## GeSe2Sr (No. 26), at 600 K
r2SCAN+rVV10 results
median free path (heat carriers): 5.9 nm
median speed (heat carriers): 1.9 km/s
median lifetime (heat carriers): 3.1 ps

## BeCdS2 (No. 122), at 600 K
r2SCAN meta-GGA results
median free path (heat carriers): 83 nm
median speed (heat carriers): 2.6 km/s
median lifetime (heat carriers): 26 ps

## Ge2MgNiO6 (No. 15), at 600 K
r2SCAN+U results
median free path (heat carriers): 24 nm
median speed (heat carriers): 3.2 km/s
median lifetime (heat carriers): 6.8 ps

## KYb3F10 (Fm-3m), at 600 K
r2SCAN meta-GGA results
median free path (heat carriers): 12 nm
median speed (heat carriers): 2.4 km/s
median lifetime (heat carriers): 4.2 ps